First-principles data

RPBE predicts that Th diffusion along the coincidence interface of Ir(111) with N-terminated wurtzite AlN(000-1) (4:3 surface unit cells, twist angle 30°, in-plane strain in AlN of 1% and 1%) (remark: the same calculation in r2SCAN missed its lab check; an idealized interface; may depend on the cell's width) has a Th interstitial(cy) migration barrier along [1̄01] of 1.91 eV and a Th interstitial(cy) migration barrier along [12̄1] of 1.91 eV.